With r2SCAN+rVV10, we obtain for an O atom (in C3NiO3; bonded to C; O-C 1.14 Å) of the adsorbed product of the step Ni(CO)4 → Ni(CO)3* + CO* on bare Ru(0001) slab (coverage 0.99 per nm²) (remark: the product may have lower forms) a height above the adsorbate-free surface's top heavy atom of 3.8 Å. With HSE06 on r2SCAN geometries, we obtain for a Ga atom (bonded to 4 O at 1.79 to 1.93 Å) in amorphous In-Ga-O with In:Ga = 1:1 (defect-free, quenched sample 2) (remark: such values missed their lab check; a learned potential made the glass) a quadrupole coupling C_Q of ⁷¹Ga of 22.8 MHz. Calculations on Sn migration by the interstitial mechanism in WSi2 (space group I4/mmm) with PBEsol on r2SCAN geometries (remark: not checked against measurements; a lower, disordered structure isn't counted) yield a migration barrier (within the (001) plane) of 2.36 eV and a upper bound on the migration barrier (in all three dimensions) of 3.76 eV. With PBE0-D3(BJ)/SMD//B3LYP-D4 with no outer waters, we obtain for the aqueous conversion of [SiO(C2H3NO2)(OH)2]²⁻ (tetrahedral, singlet, ligand bound by 1 O on N) to [Si(C2H3NO2)(OH)4]²⁻ (trigonal bipyramidal, singlet, ligand bound by 1 O on N) (balanced by liquid water; ligand, in any protonation state: acetohydroxamate) (remark: not checked against measurements) a standard Gibbs energy change at 25 °C of 9.5 kJ/mol. With harmonic transition-state theory on RPBE//rev-vdW-DF2, we obtain for the reaction Mo((CH3)3CN)2(N(CH3)2)(NH)* → Mo((CH3)3CN)2(N(CH3)2)* + NH* on Mo/N-terminated β-Mo2N(001) (remark: the program warned about an electronic state) a log10 of the forward rate constant in s⁻¹ (200 °C) of 1.9, a log10 of the forward rate constant in s⁻¹ (300 °C) of 3.8, a log10 of the forward rate constant in s⁻¹ (400 °C) of 5.2 and a log10 of the backward rate constant in s⁻¹ (300 °C, per site at unit coverages) of 3.2. Calculations on an O atom (bonded to C, and to Hf of the surface) of intact adsorbed acetone on surface-hydroxylated m-HfO2(-111) (2.3 OH_t and 2.3 OH_br per nm²) (coverage 0.76 per nm²) with r2SCAN on r2SCAN+rVV10 geometries (remark: a bond of the surface opens) yield a Bader charge of O (ground state) of -1.26 e, a Bader charge of O (with the core hole, counting its charge) of -0.73 e and an adsorbate's gain of Bader electrons with the core hole (which overstates the charge transfer) of 0.29. Calculations on the loss of H⁺ from [RuF(OH)(H2O)4]²⁺ to form [RuF(OH)2(H2O)3]⁺ in aqueous solution with PBE0-D3(BJ)/SMD//B3LYP-D4 with no outer waters and a literature proton hydration energy (remark: the same calculation in ωB97M-V/SMD missed its lab check; the method's mean absolute error on like measurements is 4.1 log units) yield a pKa at 25 °C of -7.4. With transition-state theory on rev-vdW-DF2//r2SCAN+rVV10 (no better than guessing on published processes), we obtain for the initial uptake of HfCl4 after the inhibitor (dimethylamino)trimethylsilane (100 Pa; a full layer wherever it stays) on clean W(110) vs. amorphous SiO2 with 4.1 OH/nm² (precursor at 10 Pa) (remark: this method missed its lab check on sticking probabilities; first steps on ideal surfaces, not a film's selectivity; one patch of a glass that a learned potential made; the slab has a lower form; this approach missed its lab check on selectivity; uptake on SiO2 may be too high; uptake on W(110) is rough) a log10 of the uptake rate on W(110) over that on SiO2 (150 °C) of 8.9 and a log10 of the uptake rate on W(110) over that on SiO2 (250 °C) of 7.3. With r2SCAN+rVV10, we obtain for clean Si-Co-Si trilayer-terminated CoSi2(111) with adsorbed SnCl4 (coverage 0.91 per nm², intact) (remark: partly dissociated, with a bond stretched by over 18%; at best metastable, as a reacted form is lower in r2SCAN+rVV10) a net Bader charge on the adsorbate of -1.09 e and a work function change on adsorption of 0.22 eV. With r2SCAN-D4//PBE0-D3(BJ), we obtain for gaseous Co(acac)(C4H6) (C4H6: butadiene, acac: acetylacetonato) (remark: a ground state's spin is unsure) an energy of the singlet relative to the triplet of 17.1 kJ/mol. With transition-state theory on optB88-vdW//r2SCAN+rVV10, we obtain for MoOF4 adsorbed on non-crystalline Al2O3 with 7.2 surface OH groups per square nanometer (1.11 nm² cell) (remark: not checked against measurements; one patch of a glass that a learned potential made; the reference surface relaxed to a lower form; the slab has a lower form) a Arrhenius activation energy of molecular desorption (250 °C) of 1.83 eV, a log10 of the rate constant of molecular desorption in s⁻¹ (150 °C) of -4.3, a log10 of the rate constant of molecular desorption in s⁻¹ (250 °C) of -0.1, a log10 of the rate constant of molecular desorption in s⁻¹ (350 °C) of 2.7 and a log10 of the rate constant of molecular desorption in s⁻¹ (450 °C) of 4.7. With r2SCAN+rVV10, we obtain for the reaction CH3* → CH2* + H* (decomposition of an adsorbed fragment; the group's H moves to a surface C atom that is bonded to its site) at two bonded surface atoms (Si-CH3 and bare C) on otherwise H-terminated 4H-SiC(11-20) (1.07 nm² cell) a H-C distance at the transition state (a bond that the reaction forms) of 1.43 Å, a C-H distance at the transition state (a bond that the reaction breaks) of 1.47 Å and a lower bound on the transition state's imaginary frequency of 2092 cm-1. Calculations on the unimolecular decomposition OsOCl⁻ → O + OsCl⁻ in vacuum with ωB97M-V//ωB97X-D3(BJ) (remark: not checked against measurements; spin-contaminated) yield a dissociation energy at 0 K of 6.40 eV. Calculations on the first transition state in the aqueous cleavage of the Ga-Sb bond of GaCl2(H2O)-SbH2 (a cluster model of GaSb) by acid hydrolysis with H3O⁺ (3 further explicit waters, etchant at 1 mol/L, hydrolysis; at this point: 2 H transfers) with B3LYP-D4/C-PCM yield a Ga-Sb distance (bond to the leaving group) of 2.620 Å and a magnitude of the imaginary frequency of 599 cm-1. With r2SCAN with a full core hole, we obtain for the O atom (of those within 4 Å) whose 1s level changes most at an O vacancy (charge 0) in Ga2O3 (amorphous) (remark: such values missed their lab check; a learned potential made the glass; some sites include a lasting rearrangement of the glass) a shift of the onset of the O K-edge absorption (relative to the same atom without the defect, mean over 17 sites) of -0.38 eV, a shift of the onset of the O K-edge absorption (relative to the same atom without the defect, lowest of 17 sites) of -1.22 eV, a shift of the onset of the O K-edge absorption (relative to the same atom without the defect, highest of 17 sites) of 0.51 eV, a scatter (1σ) of the shift of the onset of the O K-edge absorption (over 17 sites) of 0.46 eV, a shift of the onset of the O K-edge absorption (relative to the same atom without the defect, mean over the 12 sites where it's bonded to 3 Ga) of -0.28 eV and a shift of the onset of the O K-edge absorption (relative to the same atom without the defect, mean over the 3 sites where it's bonded to 4 Ga) of -0.27 eV. With HSE06 ΔSCF on r2SCAN+rVV10 geometries, we obtain for a surface Mg atom (bonded to 5 O, and to F of the adsorbate; 2.2 Å below the adsorbate-free surface's top heavy atom) beside reacted CF2 (split into CO (with O from the slab, on Mg) and 2 × F (on Mg)) on pristine MgO(100) (coverage 0.71 per nm²) (remark: its lab check passed, but had no case like this; other products may be lower) a core-level Mg 2p3/2 binding-energy shift (relative to the substrate's own line) of 0.33 eV.